Crystal; Symmetry; Functional; Average volume per atom [Å3/atom]
Al2Co2Sc; I4/mmm; DFT-PBEsol; 15
BiInP2; R3m; PET-OMAD-S (machine-learned potential); 22